Formula  Symmetry  Functional  Elastic stiffness c44 [GPa]  ν_H  Longitudinal wave speed c_L in a polycrystal [km/s]  Shear sound speed (polycrystalline) [km/s]  Debye temperature from elastic constants [K]
Ti2ZnSn  P4/mmm  PET-MAD-S 1.6 (machine-learned potential)  81.07  0.274  5.240  2.923  375.8